## (20-1)-oriented ordered Ba0.25Sr0.75Ag surface in No. 6
DFT (r2SCAN) results
surface energy: 0.52 J/m²

## (0001)-oriented MoBSe3 surface in No. 164
r²SCAN+rVV10 results
surface energy: 0.17 J/m²

## (001)-oriented IrFeSi surface in No. 62
DFT (r2SCAN) results
surface energy: 2.69 J/m²

## MgZnSn2As4 in I-4, (116) surface
r²SCAN+rVV10 results
surface energy: 0.85 J/m²

## HfTiRh2 in I4/mmm, (312) surface
DFT (r2SCAN) results
surface energy: 1.85 J/m²

## Hf2N2Te in P-3m1, (0001) surface
r²SCAN+rVV10 results
surface energy: 0.89 J/m²

## (111)-oriented ErCs3As2 surface in No. 206
DFT (r2SCAN) results
surface energy: 0.25 J/m²

## (0001)-oriented Tl2S3 surface in No. 166
r²SCAN+rVV10 results
surface energy: 0.18 J/m²

## PbBr2 in Pca21, (001) surface
r²SCAN+rVV10 results
surface energy: 0.29 J/m²

## (12-32)-oriented Ni2Si3P3 surface in No. 148, NM calculation
DFT (r2SCAN) results
surface energy: 1.16 J/m²

## (21-30)-oriented ThO2 surface in No. 194
r²SCAN+rVV10 results
remark: perhaps lowered by a distortion
surface energy: 0.38 J/m²

## (001)-oriented CdAcAsSe surface in No. 59
r²SCAN+rVV10 results
surface energy: 0.67 J/m²

## (311)-oriented WErHoB6 surface in No. 55
r²SCAN+rVV10 results
surface energy: 2.62 J/m²

## (001)-oriented Sc2GdCs3O6 surface in No. 12
DFT (r2SCAN) results
surface energy: 0.12 J/m²

## (01-12)-oriented Sr3As2O6 surface in No. 167
DFT (r2SCAN) results
surface energy: 0.38 J/m²

## (001)-oriented Ba4CeMn3P8O32 surface in No. 12
DFT (r2SCAN) results
remark: may be polar
surface energy: 0.71 J/m²

## (11-22)-oriented BiSiAsO6 surface in No. 149
DFT (r2SCAN) results
surface energy: 0.79 J/m²

## (11-21)-oriented Au5AgPd3 surface in No. 157
DFT (r2SCAN) results
surface energy: 1.09 J/m²

## (212)-oriented AlZn2Zr surface in No. 123
DFT (PBEsol) results
surface energy: 1.95 J/m²

## (20-1)-oriented Al23GdGeSi5O48 surface in No. 1
DFT (r2SCAN) results
remark: may be polar
surface energy: 1.31 J/m²

## (10-11)-oriented Bi3Zr5 surface in No. 193
r²SCAN+rVV10 results
surface energy: 1.22 J/m²

## (001)-oriented AlCuLi2P2 surface in No. 115
DFT (r2SCAN) results
surface energy: 0.78 J/m²

## BiAuO3 in Pbcm, (110) surface
DFT (r2SCAN) results
surface energy: 0.41 J/m²

## (311)-oriented Zn4MnZr surface in No. 216
DFT (r2SCAN) results
surface energy: 1.32 J/m²

## (0001)-oriented NiN2O6 surface in No. 148
r²SCAN+U+rVV10 results
surface energy: 0.15 J/m²

## (011)-oriented ordered W0.5Mo0.5PN surface in No. 26
DFT (r2SCAN) results
remark: may be polar
surface energy: 2.22 J/m²

## ScZr2Ni2 in R-3, (02-21) surface, no spin
DFT (r2SCAN) results
surface energy: 1.74 J/m²

## (21-31)-oriented Ga2La6Ge surface in No. 189
DFT (r2SCAN) results
surface energy: 0.89 J/m²

## (001)-oriented V3O7 surface in No. 5
DFT (r2SCAN) results
surface energy: 0.28 J/m²

## PmAlO3 in R-3c, (01-18) surface
DFT (r2SCAN) results
surface energy: 1.74 J/m²

## (131)-oriented Ti3Sc3C5 surface in No. 8
DFT (r2SCAN) results
surface energy: 1.55 J/m²

## (10-10)-oriented HgCa27C27Se8 surface in No. 187
DFT (r2SCAN) results
surface energy: 0.68 J/m²